DFT results

Task: estimate the r2SCAN result for Ba₅NbN₄F₂ (space group Amm2, #38).
Answer: effective electron mass in the b direction 0.78 m_e, effective mass of electrons along the crystallographic c axis 1.1 m_e and electron effective mass m_e* along the a direction 1.4 m_e

Q: What does r²SCAN+U give for NaCoCl4 (space group P-1)?
A: The effective electron mass at 11° to the [10−1] direction is 6.7 m_e, the electron effective mass m* along a direction tilted 28° from the reciprocal axis a* is 18 m_e and the effective electron mass at 15° to the [1−11] direction is 43 m_e.